When Ta2Pb in I4/mmm is calculated with optB88-vdW, the mean density of states in a window of roughly ±0.2 eV centred on EF is 0.443 states/eV per atom, the Fermi-surface average of vF is 5.157 10⁵ m/s, the G_Hill is 68.66 GPa, the Young's modulus (Voigt–Reuss–Hill average) is 177.0 GPa, the c11 is 221.8 GPa and the c12 is 129.7 GPa.

When Ta2NbTiN4 in Pmm2 is calculated with DFT-HSE06, the mean density of states in a window of roughly ±0.2 eV centred on EF is 0.366 states/eV per atom.

When Hf3Fe2Ni in P4/mmm is calculated with LAK, the mean density of states in a window of roughly ±0.2 eV centred on EF is 0.770 states/eV per atom.

When Ti2Ru6B in Fm-3m is calculated with r²SCAN+SOC, the mean density of states in a window of roughly ±0.2 eV centred on EF is 1.136 states/eV per atom.

When Hf4AuC2P in P-6m2 is calculated with DFT-HSE06, the mean density of states in a window of roughly ±0.2 eV centred on EF is 0.340 states/eV per atom.

When CrB4 in Immm is calculated with MS-PBEl, the mean density of states in a window of roughly ±0.2 eV centred on EF is 0.111 states/eV per atom.

We ran DFT-r2SCAN on white tin (elemental tin) (uniaxially strained by +0.5% along [100]) and found that its mean density of states in a window of roughly ±0.2 eV centred on EF is 0.445 states/eV per atom, its Fermi-surface average of vF is 13.20 10⁵ m/s, its strain-induced change in total energy is 0.132 meV per atom and its uniaxial stress (tension positive) is 0.326 GPa.

We ran MS-PBEl on YZr2Rh in P4mm and found that its mean density of states in a window of roughly ±0.2 eV centred on EF is 1.224 states/eV per atom and its Fermi-surface average of vF is 2.557 10⁵ m/s.

We ran DFT-PBEsol on TiIr2Au in P4/mmm (with the lattice vectors of TiIr2Cu) and found that its mean density of states in a window of roughly ±0.2 eV centred on EF is 0.539 states/eV per atom, its Fermi-surface average of vF is 4.493 10⁵ m/s, its orientationally averaged unscreened plasma frequency is 5.038 eV, its ħω_p,ab is 5.242 eV, its intraband plasma energy for polarisation parallel to the c axis is 4.603 eV and its orientation-averaged ρλ product is 10.12 10⁻¹⁶ Ω m².

When Ta2NbRh in P4/mmm is calculated with DFT-r2SCAN, the mean density of states in a window of roughly ±0.2 eV centred on EF is 0.689 states/eV per atom and the Fermi-surface average of vF is 4.206 10⁵ m/s.

We ran r²SCAN+rVV10 on ScMnNi4 in F-43m and found that its mean density of states in a window of roughly ±0.2 eV centred on EF is 0.727 states/eV per atom, its spin polarization P close to the Fermi level is -64.89 % and its maximum atom-resolved spin moment is 4.099 Bohr magnetons.

We ran r²SCAN+D3(BJ)-ATM+SOC on SrCaAu2Sn2 in P-3m1 and found that its mean density of states in a window of roughly ±0.2 eV centred on EF is 0.283 states/eV per atom.

We ran LAK on Sr2CuAuO4 in P4/mmm and found that its mean density of states in a window of roughly ±0.2 eV centred on EF is 0.546 states/eV per atom, its spin polarization P close to the Fermi level is -60.29 % and its maximum atom-resolved spin moment is 0.100 Bohr magnetons.

When Au7Rh in Fm-3m (with the lattice vectors of Ir7Rh) is calculated with DFT-PBEsol, the mean density of states in a window of roughly ±0.2 eV centred on EF is 0.441 states/eV per atom.

When La2CuC in Immm (on the lattice of La2RuC) is calculated with DFT-HSE06, the mean density of states in a window of roughly ±0.2 eV centred on EF is 0.529 states/eV per atom and the Fermi-surface average of vF is 3.982 10⁵ m/s.

We ran TM on B4N2PAs in P3m1 (P = 6 GPa) and found that its mean density of states in a window of roughly ±0.2 eV centred on EF is 0.091 states/eV per atom.

We ran optB88-vdW on CaPdZn in Imma and found that its mean density of states in a window of roughly ±0.2 eV centred on EF is 0.549 states/eV per atom.

We ran DFT-HSE06 on ScTiCu4In2 in P4/mmm and found that its mean density of states in a window of roughly ±0.2 eV centred on EF is 0.241 states/eV per atom.

When Ag2La3In in P4/mmm is calculated with BEEF-vdW (remark: doubtful: the average over energy may be far from the value at the Fermi level itself, and can even change the other way), the mean density of states in a window of roughly ±0.2 eV centred on EF is 1.172 states/eV per atom.

We ran rSCAN on HfTiNbAu in P4mm and found that its mean density of states in a window of roughly ±0.2 eV centred on EF is 0.990 states/eV per atom and its Fermi-surface average of vF is 3.738 10⁵ m/s.

When Ti2Sn in P63/mmc is calculated with DFT (LDA) (remark: doubtful), the mean density of states in a window of roughly ±0.2 eV centred on EF is 0.527 states/eV per atom.

We ran MS-PBEl on CaRu3B2 in P6/mmm and found that its mean density of states in a window of roughly ±0.2 eV centred on EF is 0.992 states/eV per atom.

We ran DFT-r2SCAN on MgLa4Al in P4/mmm (remark: doubtful) and found that its mean density of states in a window of roughly ±0.2 eV centred on EF is 1.222 states/eV per atom.

We ran DFT (LDA) on ZrTa3C4 in Cmmm and found that its mean density of states in a window of roughly ±0.2 eV centred on EF is 0.305 states/eV per atom.